Computed values

## Ge-doped antipolar orthorhombic Pbca Hf$_{0.5}$Zr$_{0.5}$O$_2$ with 6.25% of the cation sites occupied by Ge, epitaxially strained to the (111) plane of the polar phase at -3% biaxial strain, in its own lowest-energy orientation, single Hf$_{15}$Zr$_{15}$Ge$_2$O$_{64}$ SQS
HSE06 on r2SCAN+rVV10 geometries results
remark: not checked against measurements
calculated band gap E$_g$ (counting any defect levels): 5.3 eV

## Al:Hf$_{0.5}$Zr$_{0.5}$O$_2$ in the antipolar Pbca phase, 12.5 cation% Al, with compensating V_O on 3.12% of O sites, stress-free, Hf$_{14}$Zr$_{14}$Al$_4$O$_{62}$ SQS supercell, one configuration
HSE06 on r2SCAN+rVV10 geometries results
remark: not checked against measurements
calculated band gap E$_g$ (counting any defect levels): 5.4 eV

## w-AlN:Gd with Gd at 25% of cation sites, fully relaxed, one Al$_{36}$Gd$_{12}$N$_{48}$ SQS, lowest unconstrained polarization switching pathway found for 48 f.u.
HSE06 on r2SCAN+rVV10 geometries results
remark: 4f levels left out
calculated band gap E$_g$ (at the transition state): 3.5 eV

## monoclinic P21/c ZrO$_2$ with 6.25% cation-site Fe doping and 1.56% of O sites vacant for charge compensation, stress-free, Zr$_{30}$Fe$_2$O$_{63}$ SQS supercell, one configuration
r2SCAN+rVV10 results
remark: not checked against measurements
calculated band gap E$_g$ (counting any defect levels): 2.0 eV

## P42/nmc tetragonal HfO$_2$, Mn on 6.25% of cation sites, compensating O vacancies on 3.12% of O sites, stress-free, Hf$_{30}$Mn$_2$O$_{62}$ SQS supercell, one configuration
hybrid DFT (HSE06) results
remark: not checked against measurements; the tetragonal cell is distorted, and is tetragonal only on average
calculated band gap E$_g$ (counting any defect levels): 4.8 eV

## monoclinic P21/c Hf$_{0.5}$Zr$_{0.5}$O$_2$, epitaxially strained to the (101) plane of the polar phase at -1% biaxial strain, in its own lowest-energy orientation, single Hf$_{16}$Zr$_{16}$O$_{64}$ SQS
DFT (PBEsol) results
remark: not checked against measurements; the monoclinic phase is strongly distorted
calculated band gap E$_g$: 4.3 eV

## polar orthorhombic (Pca21) HfO2 with Ba on 6.25% of the cation sites and compensating vacancies on 3.12% of the O sites, (001) film at 0% biaxial strain, one quasi-random Hf30Ba2O62 cell
DFT-LDA results
remark: not checked against measurements
calculated band gap E$_g$ (counting any defect levels): 3.8 eV

## w-Ga$_{0.75}$Sc$_{0.25}$N:La with La at 2.08% of cation sites, fully relaxed, one Ga$_{35}$Sc$_{12}$LaN$_{48}$ SQS, lowest unconstrained polarization switching pathway found for 48 f.u.
HSE06 on r2SCAN+rVV10 geometries results
calculated band gap E$_g$ (at the transition state): 3.2 eV